First-principles data

| crystal | symmetry | system | functional | result |
|---|---|---|---|---|
| zirconium diboride | No. 164 | - | LDA | density of states within about 0.4 eV of the Fermi level 0.099 states/eV per atom |
| FeRhNi6 | P4/mmm | Mn substituting for Fe, 1 in 4 | PBEsol | density of states within about 0.4 eV of the Fermi level 1.304 states/eV per atom; spin polarisation near the Fermi level -42.37 %; net spin moment of the cell 30.98 μB; largest spin moment on one atom 3.283 μB |
| Y4AsP2Se | No. 10 | - | HSE06 | density of states within about 0.4 eV of the Fermi level 0.199 states/eV per atom |
| HfNi4Au | F-43m | Pd substituting for Ni, 1 in 16 | r2SCAN+rVV10 | density of states within about 0.4 eV of the Fermi level 0.655 states/eV per atom |